an unsupported 8-cation-layer Hf0.5Zr0.5O2 (111) slab cleaved from the monoclinic P21/c phase (Hf and Zr in alternate planes, bare) was studied in r2SCAN+rVV10 (remark: not checked against measurements), where its γ_surf (mean of both faces) equals 1.6 J/m^2, its relative energy with the bulk monoclinic (P21/c) phase set to zero equals 314.2 meV per cation and its abs. face-to-face vacuum-level offset equals 0.02 eV.

Within RPBE on rescaled PBEsol geometries, the (430) surface of ruthenium monoaluminide (RuAl) [Pm-3m, No. 221] (unreconstructed, vicinal to (110), lowest-energy edge termination in PBEsol at midway chemical potentials, whose least coordinated atom is Al with 8 neighbours, with 0.5 more Al atoms per period than the crystal and its terraces would have) (remark: not checked against measurements) is found to have a γ_surf (chemical potentials midway between the pure elements' limits) of 2.0 J/m^2.

an isolated slab with 6 metal-atom layers built from bulk non-polar Pbcn ZrO2 in the (100) orientation (indexed on a 5.0 × 5.6 × 5.2 Å cell, with 2 H2O taken up on each face per 29 Å² cell) was studied in PBEsol on r2SCAN+rVV10 geometries (remark: the same calculation in r2SCAN+rVV10 missed its lab check; the Pbcn crystal isn't quite a minimum), where its γ_surf (mean of both faces, relative to the crystal and free H2O at 0 K) equals -0.2 J/m^2 and its energy of adsorption on the initially bare film, per H2O (negative when energetically favoured) equals -1.884 eV.

an unsupported 6-cation-layer slab model of the rutile (P42/mnm) TiO2 (101) surface (2×1 cell, with 2 × (O replaced by 2 F) on each face per 50 Å² cell) was studied in r2SCAN+rVV10 (remark: not checked against measurements), where its γ_surf (mean of both faces, relative to the crystal and free HF and H2O at 0 K) equals 0.1 J/m^2, its total-energy change per oxygen atom of the bare film replaced by 2 F, with uptake of HF and release of H2O (exothermic if negative) equals -2.132 eV, its abs. face-to-face vacuum-level offset equals 0.00 eV and its shift in bulk-based ionization potential from the bare-slab value (averaged over both surfaces) equals 1.29 eV.

a free-standing (110) film of 8 cation layers cut from polar orthorhombic (Pca21) HfO2 (polar axis c, with 2 × (O replaced by 2 F) on each face per 36 Å² cell) was studied in PBEsol on r2SCAN+rVV10 geometries (remark: not checked against measurements), where its γ_surf (mean of both faces, relative to the crystal and free HF and H2O at 0 K) equals -0.4 J/m^2, its total energy referenced to the monoclinic (P21/c) bulk crystal and isolated HF and H2O at T = 0 K equals -55.2 meV per cation, its bulk energy of the parent phase with respect to monoclinic P21/c bulk equals 60.0 meV per cation, its total-energy change per oxygen atom of the bare film replaced by 2 F, with uptake of HF and release of H2O (exothermic if negative) equals -2.376 eV and its abs. face-to-face vacuum-level offset equals 0.01 eV.

the 6-cation-layer free-standing (100) slab of C2/m θ-Al2O3 (indexed on a 11.8 × 2.9 × 5.6 Å cell, 2×1 cell, with 2 HCl taken up on each face per 33 Å² cell) was studied in r2SCAN+rVV10 (remark: not checked against measurements), where its γ_surf (mean of both faces, relative to the crystal and free HCl at 0 K) equals 0.4 J/m^2, its formation energy from bulk corundum (α, R-3c) and free HCl molecules at 0 K equals 147.3 meV per cation, its energy of the crystal that it was cut from relative to the bulk α (corundum, R-3c) phase equals 76.9 meV per cation and its energy of adsorption on the initially bare film, per HCl (negative when energetically favoured) equals -0.592 eV.

The (210) surface of nickel monoaluminide (NiAl) [Pm-3m, No. 221] (outer planes as cut: Ni/Al/Ni/Al at depths of 0.0/0.6/1.3/1.9 Å) was studied in rev-vdW-DF2 (remark: not checked against measurements), where its γ_surf (at mid-range chemical potentials) equals 2.4 J/m^2, its γ_surf (Al-poor limit) equals 2.2 J/m^2 and its γ_surf (Al-rich limit) equals 2.5 J/m^2.

The (110) surface of RhSi [Pnma] (outer planes as cut: Si/Rh2/Si/Si at depths of 0.0/0.5/1.0/1.4 Å, axes: 5.6 × 3.1 × 6.4 Å) was studied in rev-vdW-DF2 (remark: not checked against measurements), where its γ_surf equals 2.2 J/m^2.